Task: estimate the r2SCAN+U result for MnVO4 [C2/c].
Answer: average volume per atom 12.2 Å3/atom

Task: estimate the r2SCAN meta-GGA result for Sr2Mn3O8 [R-3m].
Answer: formation energy per atom -2.40 eV/atom